compound & space group & system & theory & remark & EA [eV] \\
\hline
(11$\bar{2}$0)-oriented BeCdHgS$_{3}$ surface & P3m1 & 5.8 Å thick film & PBEsol & - & 4.14 \\
HfSSe & - & $\mathrm{Se_{Hf}}$[0] center (next to 2 S and 4 Se) in a sheet, 36-atom simulation cell & HISS+SOC & - & 4.80 \\
(010)-oriented TbH$_{2}$O$_{2}$Cl surface & P2$_{1}$/m & 5.4 Å thick film & PBEsol & not the ground state & 4.53 \\
(010)-oriented CuCd$_{2}$InSe$_{4}$ surface & Cm & 10.5 Å thick film & vdW-DF2 & - & 4.88 \\
(11$\bar{2}$0)-oriented Cd$_{2}$Zn$_{3}$S$_{2}$Te$_{3}$ surface & R3m & 8.4 Å thick film & r2SCAN & - & 3.69 \\
ordered AlP$_{0.6}$As$_{0.4}$ & - & (010) slab, thickness ≈ 8 Å, indexed as {110} in the underlying cubic cell, Sb substituted for the outermost As & HISS & - & 4.18 \\
(001)-oriented Pb$_{4}$CdS$_{5}$ surface & I4/m & 11.7 Å thick film & TM & - & 2.95 \\
(110)-oriented CdSnBi$_{2}$ surface & I$\bar{4}$2d & 9.5 Å thick film & PBEsol & - & 4.20 \\
(110)-oriented BeCd$_{2}$O$_{3}$ surface & Cmc2$_{1}$ & 15.0 Å thick film & HSE06 & - & 4.38 \\
(010)-oriented MgCdZnSe$_{3}$ surface & Imm2 & 4.2 Å thick film & r2SCAN+D3(BJ) & - & 3.46 \\
BaScAuS3 & Cmcm & (110) surface, 11.3 Å film & HSE06 & - & 3.16 \\
(100)-oriented YScIn$_{2}$N$_{4}$ surface & I$\bar{4}$m2 & 7.1 Å thick film & HSE06 & - & 2.66 \\